DFT results

When tetragonal LaAgAl5 intermetallic in P4/mmm, #123 is calculated with DFT (r2SCAN), the intraband plasma frequency is 5.16 eV, the Fermi velocity v_F (rms) is 7.70 ×10⁵ m/s, the λ × ρ_0 is 15.6 ×10⁻¹⁶ Ω m², the lowest Drude plasma frequency is 3.93 eV, the maximum plasma frequency is 5.67 eV and the best-axis ρλ is 13.4 ×10⁻¹⁶ Ω m².
We ran DFT (r2SCAN) on orthorhombic RhPt2B (rhodium platinum boride) in Pmmn, #59 and found that its intraband plasma frequency is 5.07 eV, its Fermi velocity v_F (rms) is 4.62 ×10⁵ m/s, its λ × ρ_0 is 9.67 ×10⁻¹⁶ Ω m², its lowest Drude plasma frequency is 3.84 eV, its maximum plasma frequency is 6.72 eV and its best-axis ρλ is 5.55 ×10⁻¹⁶ Ω m².
We ran DFT (r2SCAN) on cubic Pu2C3 (plutonium carbide) in I-43d, #220 and found that its intraband plasma frequency is 0.81 eV, its Fermi velocity v_F (rms) is 0.94 ×10⁵ m/s and its λ × ρ_0 is 77.4 ×10⁻¹⁶ Ω m².
We ran r2SCAN+U on triclinic LaAg2CuF8 (lanthanum silver copper fluoride) in P-1, #2 and found that its intraband plasma frequency is 0.73 eV, its Fermi velocity v_F (rms) is 0.83 ×10⁵ m/s, its λ × ρ_0 is 80.7 ×10⁻¹⁶ Ω m², its lowest Drude plasma frequency is 0.41 eV, its maximum plasma frequency is 1.03 eV and its best-axis ρλ is 42.5 ×10⁻¹⁶ Ω m².
We ran r2SCAN+rVV10 on triclinic Au3SnSb3 (gold tin antimonide) in P-1, #2 and found that its intraband plasma frequency is 3.33 eV, its Fermi velocity v_F (rms) is 5.16 ×10⁵ m/s, its λ × ρ_0 is 25.1 ×10⁻¹⁶ Ω m², its lowest Drude plasma frequency is 3.01 eV, its maximum plasma frequency is 3.66 eV and its best-axis ρλ is 20.9 ×10⁻¹⁶ Ω m².
We ran DFT (r2SCAN) on Sc2NbC2 in R-3m and found that its intraband plasma frequency is 3.79 eV, its Fermi velocity v_F (rms) is 4.73 ×10⁵ m/s, its λ × ρ_0 is 17.0 ×10⁻¹⁶ Ω m², its lowest Drude plasma frequency is 2.05 eV, its maximum plasma frequency is 4.41 eV and its best-axis ρλ is 12.7 ×10⁻¹⁶ Ω m².
When monoclinic BaAu2In5 intermetallic in C2/m, #12 is calculated with DFT (r2SCAN), the intraband plasma frequency is 4.51 eV, the Fermi velocity v_F (rms) is 7.68 ×10⁵ m/s, the λ × ρ_0 is 19.4 ×10⁻¹⁶ Ω m², the lowest Drude plasma frequency is 4.00 eV, the maximum plasma frequency is 5.08 eV and the best-axis ρλ is 15.6 ×10⁻¹⁶ Ω m².
We ran DFT (r2SCAN) on monoclinic TlAg2CaF8 (thallium silver calcium fluoride) in P2/m, #10 and found that its intraband plasma frequency is 0.58 eV, its Fermi velocity v_F (rms) is 0.79 ×10⁵ m/s, its λ × ρ_0 is 128 ×10⁻¹⁶ Ω m², its lowest Drude plasma frequency is 0.28 eV, its maximum plasma frequency is 0.90 eV and its best-axis ρλ is 57.1 ×10⁻¹⁶ Ω m².
When rhombohedral Sr2RhGa intermetallic in R3m, #160 is calculated with r2SCAN+rVV10, the intraband plasma frequency is 3.75 eV, the Fermi velocity v_F (rms) is 5.20 ×10⁵ m/s, the λ × ρ_0 is 19.0 ×10⁻¹⁶ Ω m², the lowest Drude plasma frequency is 3.03 eV, the maximum plasma frequency is 4.07 eV and the best-axis ρλ is 17.1 ×10⁻¹⁶ Ω m².
When cubic La3Ir4Sn4 intermetallic in I-43m, #217 is calculated with DFT (r2SCAN), the intraband plasma frequency is 0.88 eV, the Fermi velocity v_F (rms) is 2.36 ×10⁵ m/s, the λ × ρ_0 is 160 ×10⁻¹⁶ Ω m² and the current spin polarisation P is 95 %.
When MgRh3Ga2 in P4/mmm is calculated with DFT (r2SCAN), the intraband plasma frequency is 4.89 eV, the Fermi velocity v_F (rms) is 7.86 ×10⁵ m/s, the λ × ρ_0 is 18.0 ×10⁻¹⁶ Ω m², the lowest Drude plasma frequency is 4.19 eV, the maximum plasma frequency is 5.21 eV and the best-axis ρλ is 16.1 ×10⁻¹⁶ Ω m².
When monoclinic Ca4Pt2Zn3 intermetallic in C2/m, #12 is calculated with DFT (r2SCAN), the intraband plasma frequency is 3.37 eV, the Fermi velocity v_F (rms) is 4.62 ×10⁵ m/s, the λ × ρ_0 is 21.7 ×10⁻¹⁶ Ω m², the lowest Drude plasma frequency is 2.72 eV, the maximum plasma frequency is 3.74 eV and the best-axis ρλ is 18.5 ×10⁻¹⁶ Ω m².